DFT results

orthorhombic FeO(OH) (Fdd2)
functional: r²SCAN
mean altermagnetic band splitting: 0.109 eV
stabilization energy of the best altermagnetic state over the best non-altermagnetic state: 80.5 meV per magnetic atom

tetragonal Tm2PdPt5B2 (P4mm)
functional: GGA-PBE
ΔE_f: -0.9 eV/atom

hexagonal Fr3SnBr5 (P63/mcm)
functional: r²SCAN+rVV10
density: 5.38 g/cm^3
E_compound − E_competing phases: 48 meV/atom

monoclinic Na(NH3)NH2 (Cc)
functional: r²SCAN
cell volume per atom: 9 Å³/atom

tetragonal CsClF2 (I4/mcm)
functional: r²SCAN+rVV10
net magnetization: 0.0 μB/atom

CaEuO2 (R-3m)
functional: r²SCAN
remark: the magnetic order is undecided
highest magnetic moment on any atom: 6.64 μ_B
magnetisation μ_0M: 1.36 T
absolute DOS spin polarization at E_F: 97 %
energy gain of the FM state over the most stable alternative spin configuration: 1 meV per magnetic atom

cubic Li2MgSn (F-43m)
functional: r²SCAN+rVV10
density: 3.39 g/cm^3
E_compound − E_competing phases: -4 meV/atom
energy of cohesion: 2.53 eV/atom

Sr3V2W2O12 (P4/mmm)
functional: r²SCAN+U
theoretical band gap: 0.0 eV

rhombohedral Hf2SCl2 (R-3m)
functional: HSE
theoretical minimum direct band gap: 0.46 eV

tetragonal Sr2RuO3Cl (P4/nmm), double counting: following, kelvin: 600
functional: PBEsol+DMFT at 600 K, paramagnetic
PM-phase electronic gap within DMFT: 0.0 eV
DMFT mass enhancement: 1.8
γ_DMFT per f.u.: 22.7 mJ/(mol K²)
DMFT long-time local moment along one axis in the paramagnetic state, maximum over sites: 0.5 μ_B
largest DMFT instantaneous on-site magnetic moment (z component): 1.38 μ_B

Hf3InN (Cmcm)
functional: r²SCAN
cell volume per atom: 18 Å³/atom

RaB3O5Cl (P-421m)
functional: HSE
theoretical minimum direct band gap: 5.60 eV